Computed values

Q: What does PBE0-D3(BJ)//ωB97X-D3(BJ) give for the vapor-phase elimination of atomic S from SiS2 to give SiS (remark: not checked against measurements)?
A: The D_0 is 3.56 eV.

Q: What does RPBE give for Pt_5 cluster on TiN(111) with O at 100% of the next-layer N sites (lowest-energy isomer identified, without surface reaction) (remark: the same calculation in r2SCAN+rVV10 missed its lab check; rests on an intact structure that is metastable against reacting with the surface; a cluster changed between flat and heaped in this method; an idealized termination; the flat form isn't level)?
A: The energy per atom above the bulk-metal reference is 1.90 eV, the per-atom atomization energy of the supported cluster, to free atoms and the bare surface is 2.93 eV and the energy required to break up into separate 3- and 2-atom clusters on the surface is 3.10 eV.

Task: estimate the LAK on r²SCAN geometries result for β-Ga2O3 (C2/m) with F on 5.56% of the O sites (3.2×10²¹ cm⁻³) (periodic array of neutral dopants, site beside 3 Ga (1 of them tetrahedral), at the undoped r2SCAN lattice, site symmetry m, no spin-orbit coupling) (remark: not checked against measurements; another form is close in energy, and other methods may prefer it).
Answer: EF − EC (rigid-band approximation, undoped host at the same electron concentration) 1.880 eV and density of states at EF with the host bands unperturbed and EF shifted to give the same electron concentration 3.6e+21 per eV per cm³

Task: estimate the HSE06 result for Mo adatom on a freestanding h-BN monolayer (remark: a further charge may be stable).
Answer: equilibrium charge state at midgap 0.00 e, maximum stable defect charge q_max 1 e and lowest thermodynamically stable charge state 0.00 e

Q: What does RPBE on rev-vdW-DF2 geometries give for one Ca atom on free-standing pristine monolayer 1H-TaS2 (remark: not checked against measurements)?
A: The ΔE‡ for passage through the sheet, relative to the landing site is 5.23 eV.

Task: estimate the LAK + Landauer transport result for O_i at the asymmetric 70° GB (10 -6 -4 1)/(8 -6 -2 -9), hcp Ru (rank 71 among 137 sites, lowest MLIP energy first, solute density 0.99 nm⁻²) (remark: the same calculation in r2SCAN missed its lab check on pure metals' clean boundaries).
Answer: excess specific resistance relative to the clean boundary 0.135 fΩ m², area-specific resistance 0.900 fΩ m², mean electron reflection probability for incidence from the (10 -6 -4 1) grain 56.1 %, mean electron reflection probability for incidence from the (8 -6 -2 -9) grain 61.3 % and conductance per area from the Landauer formula 0.6524 ×10¹⁵ S/m²

Task: estimate the r²SCAN+rVV10 result for an N atom (in C4H14N3Zr; bonded to 2 C and Zr; one of 2 alike) of the adsorbed product of the step O-Zr(NMe2)3* + NH3 → O-Zr(NH2)(NMe2)2* + HNMe2 (earlier: Zr(NMe2)4 binds at O-H and loses NMe2 as HNMe2) on OH-terminated α-cristobalite SiO2(101) bearing 4.9 single Si–OH groups per square nanometer (coverage = 0.61/nm2) (remark: the product may have lower forms).
Answer: N-C bond length (min) 1.44 Å, longest N-C bond distance 1.45 Å, length of the N–Zr bond 2.03 Å and height relative to the topmost heavy atom of the surface before adsorption 2.7 Å

Task: estimate the PBEsol result for rock-salt AlN doped with 33.3 at.% Cr (cation basis) (σ = 0, single SQS configuration, Al32Cr16N48) (remark: the same calculation in r2SCAN+rVV10 missed its lab check; a structure has almost no gap, so the k-mesh may be too coarse; a structure wasn't relaxed in its final electronic state; an electronic state is unsure; sensitive to the k-mesh or electronic state).
Answer: energy above the wurtzite phase -177.5 meV per formula unit

Q: What does HSE06 give for O vacancy with added N near the amorphous Al2O3/amorphous In3GaZn2O8 interface (distance from interface 2 into the amorphous In3GaZn2O8: 6.7 Å) (remark: one site in one model)?
A: The net spin magnetic moment in charge state +2 is 1 μ_B, the N–O bond length, the shortest bond of the N atom, in charge state +2 is 1.335 Å, the partial charge of the nitrogen atom from intrinsic atomic orbitals, charge state +2 is -0.29 e and the largest Hirshfeld atomic magnetic moment, on N, in charge state +2 is 0.64 μ_B.

Q: What does DD-PBE0 give for N on O's site in amorphous InGaZnO4 of low density (5.24 g/cm³) (at an O site originally bonded to Zn at 1.86 Å, Zn at 1.89 Å, In at 2.05 Å, Fermi level at the conduction band minimum, against ½N2 and ½O2) (remark: a learned potential made the glass; not checked against measurements, and a related check on crystals missed; a single hole may be bound too weakly; one site in one model)?
A: The formation energy at charge 0 is 4.35 eV.

Q: What does PW6B95-D3(BJ)//ωB97X-D3(BJ) give for the reactant-side complex (gas-phase insertion, GeH4 + GeH2 → GeH3GeH3) (singlet state) (remark: not checked against measurements)?
A: The enthalpy at 298 K with respect to the infinitely separated reactants is -40.3 kJ mol⁻¹.

Q: What does ωB97M-V//ωB97X-D3(BJ) give for the gas-phase dissociation GeMe2(OMe)⁻ → GeMe(OMe) + CH3⁻ (remark: not checked against measurements)?
A: The fragmentation energy at 0 K is 2.99 eV.

Q: What does HSE06 give for P42/nmc-phase HfO2 whose cation sites are 6.25% Sr and whose O sites are 3.12% vacant, the vacancies compensating the dopant (σ = 0, single SQS configuration, Hf30Sr2O62) (remark: the same calculation in r2SCAN+rVV10 missed its lab check; the tetragonal cell is distorted, and is tetragonal only on average; linear only in small fields)?
A: The εr^S (static, mean) is 28.7, the smallest principal component of the clamped static dielectric tensor is 27.2, the intermediate principal value of the clamped static dielectric tensor is 28.6 and the highest principal component of the static clamped-strain permittivity is 30.2.

Task: estimate the PBE0-D3(BJ)//ωB97X-D3(BJ) result for the gas-phase DI channel e⁻ + NH2Br → 2e⁻ + NH2⁺ + Br (remark: not checked against measurements).
Answer: thermochemical threshold at 0 K 13.23 eV

Task: estimate the r²SCAN result for an O atom (bonded to 1 In and 2 Ga; 3.00 Å from the defect) at an O vacancy holding one H (charge -1; as H on metal; the missing O was bonded to 1 In and 2 Ga; nearest metals Ga at 1.7 Å, Ga at 1.9 Å, In at 2.0 Å, In at 3.2 Å and Ga at 3.2 Å) in indium gallium oxide (amorphous, 3 In per 1 Ga) (remark: not checked against measurements; a learned potential made the glass; it may ionize in a larger cell; metals trap two of the electrons, and in HSE06 such forms are almost never as stable as charge +1; without the cell's charged background, about 0.2 eV higher per unit of positive charge; with the core hole its sign may differ).
Answer: ΔEB(O 1s, initial state) with respect to the pristine-film O average -0.23 eV and O 1s binding energy shift without final-state effects, relative to the same atom in the absence of the defect -0.10 eV

Task: estimate the PBEsol on HSE06 geometries result for the vacancy–vacancy complex (V_N–V_Si) in β-trisilicon tetranitride (charge +1, spin 1, on the N site with 3 Si at a mean 1.73 Å, about C1 symmetry, nucleus: N with 3 Si at 1.73 to 1.75 Å, 2.61 Å from the atom with the most spin).
Answer: ¹⁴N Fermi contact hyperfine constant 3.81 MHz, b(¹⁴N) in A∥ = a + 2b 2.97 MHz, ¹⁴N NQCC -1.54 MHz and Voronoi spin population of the atom 0.113 electrons

Task: estimate the scalar-relativistic MP2 result for an isolated Xe⁰–Re⁰ atom pair (lowest potential curve found, separated-atom asymptote set to zero) (remark: not checked against measurements).
Answer: interaction energy ΔE_int at 1.1 Å 216.5 eV

Task: estimate the PBE0-D3(BJ)//ωB97X-D3(BJ) result for gaseous GeCl2(OMe2) (name: dichloro(dimethyl ether)germanium) (remark: not checked against measurements).
Answer: VIE 9.24 eV, adiabatic ionization energy (AIE) 8.57 eV, adiabatic electron affinity (anion is a weakly bound complex of fragments) 1.11 eV and VDE of the anionic complex of weakly interacting fragments 1.90 eV

Q: What does r²SCAN-D4//ωB97X-D3(BJ) give for gaseous GaCl2(OiPr) (name: dichloro(isopropoxo)gallium) (remark: not checked against measurements; the ion is at best metastable)?
A: The adiabatic ionization energy (AIE) is 9.40 eV.

Task: estimate the ωB97M-V/C-PCM//B3LYP-D4 result for F⁻-induced Si–N bond scission in Si(OH)2F-NHSiH3 (a cluster representing silicon nitride) in water (associative pathway, 3 additional explicit waters, etchant concentration 1 mol/L) (remark: this method missed its lab check).
Answer: free energy of the product complex with respect to the isolated reactants at 25 °C -25.1 kJ mol⁻¹

Q: What does PBEsol give for rutile TiO2 codoped with 1 Pb_Ti and 2 F_O per 8 f.u. (lowest-energy config. found, stress = 0, s.g. Imm2, ideal-rutile axes a ≤ b) (remark: the same calculation in PBEsol on the r2SCAN+rVV10 structure missed its lab check)?
A: The ion-clamped dielectric constant in the a direction is 5.74, the electronic dielectric constant ε∞ along b is 5.74 and the high-frequency dielectric constant along c is 6.32.

Task: estimate the RPBE//rev-vdW-DF2 result for adsorbed NH on the (111) surface of copper (0.9 nm² surface supercell) (remark: at best metastable in rev-vdW-DF2).
Answer: average formation energy per adsorbate at a coverage of 15.5 nm⁻², relative to gas-phase NH3 and H2 2.83 eV

Task: estimate the r²SCAN result for Hf on Al's site in θ-Al2O3 (C2/m) (in its lowest form at each charge) (remark: not checked against measurements).
Answer: minimum principal component of the elastic dipole tensor, charge state +1, Fermi level at the valence band maximum (positive for expansion) 11.7 eV, elastic dipole P_mid (intermediate eigenvalue, positive for outward expansion of the crystal), charge +1, EF = VBM 14.0 eV and maximum eigenvalue of the elastic dipole tensor Pij for q = +1 and EF = E_VBM (positive = expansive) 16.0 eV

Q: What does PBE0-D3(BJ)//ωB97X-D3(BJ) give for gaseous AgI (name: silver monoiodide) (remark: not checked against measurements; probably a little low, as the bonds to iodine come out too short)?
A: The VEA is 1.45 eV and the vertical detachment energy of the anion is 1.63 eV.